Calculated properties

* GaAgLa3 (Cmcm, orthorhombic): r2SCAN bulk modulus B 38 GPa